Calculated properties

Compound, Space group, Case, Functional, Remark, Result
Si (silicon), -, "Ir on a lattice site, charge-neutral paramagnetic centers with 1 unpaired electron, N_def = 1×10^20 cm^-3", HSE06 (partly with r²SCAN force constants) + T-matrix and Boltzmann transport, "the same calculation in r2SCAN missed its lab check; leaves out scattering by the defect's spin or reorientation; rough, as its electronic state depends on the k-points", average inverse relaxation time for phonon-defect scattering at 1 THz 5.1 ns⁻¹; average inverse relaxation time for phonon-defect scattering at 1.5 THz 290 ns⁻¹; average inverse relaxation time for phonon-defect scattering at 2 THz 260 ns⁻¹; average inverse relaxation time for phonon-defect scattering at 3 THz 250 ns⁻¹; average inverse relaxation time for phonon-defect scattering at 4 THz 130 ns⁻¹; average inverse relaxation time for phonon-defect scattering at 6 THz 120 ns⁻¹
gas-phase dissociative electron attachment e⁻ + SiH3(iBu) → SiH2(iBu) + H⁻, -, -, ωB97M-V//ωB97X-D3(BJ), not checked against measurements, thermochemical threshold at 0 K 3.19 eV
gas-phase pre-insertion complex of ZrCl4 and SiF2 leading to Zr(SiClF2)Cl3, -, spin multiplicity 1, PBE0-D3(BJ)//ωB97X-D3(BJ), not checked against measurements, ΔH_298 with respect to the isolated reactants -35.9 kJ mol⁻¹
(0001)-oriented wurtzite Al0.67Sc0.33N between short-circuited tantalum-terminated TaN(111) electrodes, -, "idealized single-domain stack with sharp interfaces, film of 8 cation planes with minority cations ordered in zigzag chains, its in-plane lattice imposed on TaN (NaCl prototype)", r²SCAN+rVV10, "this method missed its lab check; the electrode is strained by up to 5.4%; a band edge is near the Fermi level in r2SCAN+rVV10, so carriers may spill into the film; includes any change in the interface's bonding", "electron barrier with polarization pointing away from the electrode minus that with it pointing toward the electrode 0.73 eV; change in electron barrier height on polarisation reversal (away from the electrode minus towards it, rescaled to a thick film) 0.78 eV; eff. screening length 0.033 angstrom"
RhCl(CO)* → RhCl* + CO* on Rh(111) precovered with 7.9 O atoms/nm², -, in-plane cell area 1.01 nm², r²SCAN+rVV10//rev-vdW-DF2, "the same calculation in rev-vdW-DF2 missed its lab check on clean surfaces' barriers; the barrier may be too high, as the path starts above the reactants' lowest state; the layer rearranges into a higher form than its reference, and a lower one may exist; the search may have missed a lower arrangement of the layer; the slab's lower magnetic state isn't used", "ETS(covered) − ETS(clean), both relative to the gas phase 2.20 eV"
amorphous phase of In-Ga-Zn-O with 1:2:1 cation stoichiometry, -, "Zn atom (bonded to 4 O; 2.46 Å from the defect) at an O vacancy holding two H (charge +2; as one H on metal and a hydroxyl; the missing O was bonded to 1 In, 2 Ga and 1 Zn; nearest metals Zn at 1.8 Å, In at 2.0 Å, Ga at 2.4 Å, Ga at 2.8 Å and Ga at 3.2 Å)", HSE06 on r²SCAN geometries, "such values missed their lab check; a learned potential made the glass; includes a lasting rearrangement of the glass; the sign means little, as η is near 1", ⁶⁷Zn NMR quadrupolar coupling parameter C_Q 12.7 MHz
an isolated pair of neutral I and Pt atoms, -, "lowest electronic state found, the interaction energy over the bare nuclei's repulsion", scalar-relativistic r²SCAN, "not checked against measurements; lacks spin-orbit coupling, which matters here", screening function Φ(R = 2 Å) -1.84e-05; screening function Φ(R = 2.2 Å) -9.86e-05
low-density a-InGaZnO4 model with ρ = 4.75 g·cm⁻³, -, "In atom (bonded to 5 O; 3.65 Å from the defect) at interstitial H (charge -1; as a hydroxyl; nearest metals Ga at 2.4 Å, Ga at 2.5 Å, Zn at 2.5 Å, Zn at 3.2 Å and In at 3.4 Å)", HSE06 on r²SCAN geometries, "such values missed their lab check, which had only other elements; a learned potential made the glass; metals trap two of the electrons, and in HSE06 such forms are almost never as stable as charge +1; includes a lasting rearrangement of the glass; the sign means little, as η is near 1", ¹¹⁵In C_Q 277 MHz
CsCl-type LaIn, Pm-3m, r2SCAN-relaxed structure, DFT-PBEsol, the lattice has imaginary phonons at 295 K in one or more functionals, ⟨vF⟩ 5.80 ×10⁵ m/s
decomposition of adsorbed Al(N(CH3)2)I2 to adsorbed AlI2 and N(CH3)2 fragments on the Al-terminated (110) surface of γ-TiAl, -, -, harmonic transition-state theory on RPBE//rev-vdW-DF2, -, log10 kf(200 °C) in s⁻¹ 6.3; log10 kf(300 °C) in s⁻¹ 7.5; log10 kf(400 °C) in s⁻¹ 8.4; base-10 logarithm of the per-site reverse rate constant in s⁻¹ at 300 °C and unit coverages 8.1; log10 of the probability of reaction per surface impingement from the gas at 300 °C -0.3
amorphous In2O3, -, "O atom (neighbours In at 2.08 Å (which has 5 O), In at 2.09 Å (6 O), In at 2.21 Å (5 O); 3.61 Å from the defect) at an O vacancy (charge 0; the missing O was bonded to 3 In; nearest metals In at 1.9 Å, In at 2.4 Å, In at 3.1 Å, In at 3.7 Å and In at 3.8 Å)", LAK ΔSCF on r²SCAN geometries, not checked against measurements; a learned potential made the glass; the structure isn't a minimum in HSE06; it may ionize in a larger cell; includes a lasting rearrangement of the glass, O 1s XPS binding energy shift vs. the mean over O atoms in the defect-free film -0.33 eV
amorphous In-Ga-Zn oxide (In:Ga:Zn = 2:1:3), -, "In atom (bonded to 6 O at 2.10 to 2.61 Å), defect-free, quenched sample 1", r²SCAN with semicore states, "such values missed their lab check, which had only other elements; a learned potential made the glass; the sign means little, as η is near 1", ¹¹⁵In C_Q -156 MHz
gaseous GaMe(Me-amd), -, "name: (N,N'-dimethylacetamidinato)(methyl)gallium", binary-encounter-Bethe (BEB) theory on Hartree-Fock orbitals with an ωB97M-V threshold, not checked against measurements, maximum total electron-impact ionization cross section 20.0 Å²; electron ionization (EI) cross-section peak energy 76 eV
"sodium- and gallium-codoped wurtzite ZnO, with 4.17% and 4.17% of cation sites occupied, respectively", -, "σ = 0, single SQS configuration, Zn44Na2Ga2O48", DFT (LDA), not checked against measurements, electromechanical coupling factor kt² 7.8 %
Al2O3/Al0.25Ga0.75N(0001), -, O atom (bonded to 4 Al at 1.86 to 2.25 Å; 3.2 Å into the amorphous Al2O3 from the interface at the N face (000-1) of Al0.25Ga0.75N) in a stack, DFT-HSE06, one small model of the interface; the glass has partly ordered, net charge on O from ground-state IAO population analysis -0.87 e
C (carbon), Fd-3m, "Hf_C at the (111) intrinsic stacking fault, defect charge of 0", r²SCAN (VASP), -, "defect relaxation volume away from the fault, in the bulk-like region 16.5 Å3"
H at the coincidence interface of Rh(111) with Ti-terminated TiN(111), -, "one solute atom per 1.00 nm², matched at 16:13 surface cells, rotated by 13.9°, TiN strained by -0.4% and -0.4%", RPBE, "not checked against measurements; an idealized interface, with no sites tried inside the TiN", "solute trapping energy at the most stable trap site relative to an interstitial site in bulk Rh, negative if trapped -0.28 eV"
product complex in the MoO2(SiHCl2)F + HF silylation channel of the gas-phase MoO2F2 + SiH2Cl2 reaction, -, spin multiplicity 1, PW6B95-D3(BJ)//ωB97X-D3(BJ), not checked against measurements, ΔH_298 with respect to the isolated reactants 80.0 kJ mol⁻¹
Ru at the coincidence interface of Cu(111) with Ta-terminated WC-type TaN(0001), -, "most stable site, one solute atom per 0.66 nm², matched at 4:3 surface cells, rotated by 30°, TaN strained by -0.6% and -0.6%", DFT-r2SCAN, "an idealized interface, with no sites tried inside the TaN", nearest Cu neighbor distance of the Ru solute 2.43 angstrom; nearest Ta neighbor distance of the Ru solute 2.44 angstrom; QTAIM charge of the Ru solute -0.62 e; volume of the Voronoi polyhedron around the Ru solute 13.1 Å3
the reaction CHCHCHCCCHO* + O* → CHCHCHCCCO* + OH* on Ru(10-11), -, -, r²SCAN+rVV10//rev-vdW-DF2, not checked against measurements, ΔE of reaction with adsorbates at infinite separation 0.62 eV
intermediate minimum on the potential energy surface for the gas-phase ligand exchange CoCl2 + AlH3 → CoHCl + AlH2Cl, -, "quartet, with both the old and the new bonds", ωB97X-D3(BJ), -, r_Co–Cl (bond cleaved in the reaction) 2.30 angstrom; Co–Cl Mayer BO (bond cleaved in the reaction) 0.60; r_Al–H (bond cleaved in the reaction) 1.73 angstrom; Al–H Mayer BO (bond cleaved in the reaction) 0.47; cobalt–hydrogen distance for the bond that the reaction forms 1.69 angstrom; Mayer bond order of the Co–H bond formed in the reaction 0.49
gas-phase reaction HfF(OH)3 → Hf(OH)3 + F, -, -, r²SCAN-D4//PBE0-D3(BJ), not checked against measurements, bond-breaking enthalpy at 298 K 659.0 kJ mol⁻¹
[NiF3(H2O)3]⁻ = [NiF3(OH)(H2O)2]²⁻ + H⁺ (aqueous), -, -, ωB97M-V/C-PCM//B3LYP-D4 with no outer waters and a literature proton hydration energy, the same calculation in ωB97M-V/SMD missed its lab check; a species may have a lower form, pKa value at 25 °C 17.3
a 5-layer stack of MoS2 in AbA CaC AcA CaC AcA stacking, -, "sites lettered from the bottom, anions in capitals", r²SCAN+rVV10, not checked against measurements, E_VBM(Γ) − E_vac (top side) -5.527 eV; layer 1 contribution to the VBM (layers counted from the bottom) 10 %; layer 2 contribution to the VBM (layers counted from the bottom) 31 %; layer 3 contribution to the VBM (layers counted from the bottom) 35 %; layer 4 contribution to the VBM (layers counted from the bottom) 21 %; layer 5 contribution to the VBM (layers counted from the bottom) 4 %